Simulation summary

| compound | symmetry | method | remark | formation energy [eV atom⁻¹] |
|---|---|---|---|---|
| orthorhombic NiPd<sub>5</sub>Ta<sub>4</sub> | #65 | PET-OMat-S (machine-learned potential) | - | -0.30 |
| tetragonal Mg<sub>2</sub>S<sub>5</sub>Zn<sub>3</sub> | #119 | optB86b-vdW | doubtful: it includes the strain energy of another functional's geometry | -1.16 |
| monoclinic CdMg<sub>2</sub>S<sub>2</sub>Te<sub>3</sub>Zn<sub>2</sub> | #8 | PBEsol | - | -0.69 |
| monoclinic Cd<sub>6</sub>S<sub>5</sub>Se | #12 | PET-OMAD-S (machine-learned potential) | - | -0.53 |